Simulation summary

derived from displacements and Berry phases for the dielectric response (r²SCAN) run on NaRuO3 in Pnma finished: mean frequency of the polar vibrations = 151 cm⁻¹
derived from displacements and Berry phases for the dielectric response (r²SCAN+U) run on La4Gd4Cu4ZrTiO20 in P-1 finished: mean frequency of the polar vibrations = 170 cm⁻¹
derived from displacements and Berry phases for the dielectric response (r²SCAN+U) run on wolframite NiWO4 finished: mean frequency of the polar vibrations = 304 cm⁻¹
derived from displacements and Berry phases for the dielectric response (r²SCAN+U) run on pseudobrookite Fe2TiO5 finished: mean frequency of the polar vibrations = 265 cm⁻¹